Calculated properties

Crystal	Space group	Case	Method	Remark	Work function [eV]	measured
(001) CrB surface	Cmcm, no. 63	7.2 Å slab	DFT-LDA	doubtful	5.0	CrB (Cmcm): work function 3.03 eV (298 K)
(010) ordered W0.25Mo0.75 surface	Immm, no. 71	4.4 Å slab	r2SCAN meta-GGA	-	4.5	-
W2MoReS8	Pm, no. 6	two-dimensional crystal, 1-layer	r²SCAN+D3(BJ)	-	4.1	-
ZrTiSi2	Pmn21	(010) surface, 6.8 Å film	PW91	-	2.8	-
(11-20) ZrTaCN surface	P3m1, no. 156	6.3 Å slab	DFT (PBE)	-	3.7	-
CaBi2	-	thin film exposing the (001) face, film thickness ~9 Å	r2SCAN meta-GGA	-	3.6	-
(11-20) TaMoCN surface	P-6m2, no. 187	10.8 Å slab	DFT (PBE)	-	3.0	-
(010) ordered Ta0.5Nb0.5P surface	Imm2, no. 44	5.0 Å slab	r2SCAN meta-GGA	-	4.7	-
(110) YHg surface	Pm-3m, no. 221	13.0 Å slab	optB88-vdW	-	3.8	-
(111) L12 CuNi3 surface	-	10.1 Å slab	DFT (PBE)	-	5.0	-
(010) Nb2VSn surface	Ama2, no. 40	3.7 Å slab	DFT-LDA	-	4.6	-
(11-20) NiPt surface	R-3m, no. 166	9.5 Å slab	DFT (PBE)	-	4.8	-
RbSn3	-	thin film exposing the (0001) face, about 8 Å thick, with barium in place of the outermost rubidium	DFT (PBE)	-	3.2	-
ZrN	-	thin film exposing the (10-10) face, about 8 Å thick, with phosphorus in place of the outermost nitrogen	DFT (PBE)	-	4.8	-
(111) L12 AuCu3 surface	Pm-3m, no. 221	6.4 Å slab	DFT (PBEsol)	-	5.1	-
(001) W2MoSi6 surface	C222, no. 21	6.6 Å slab	AM05	-	4.2	-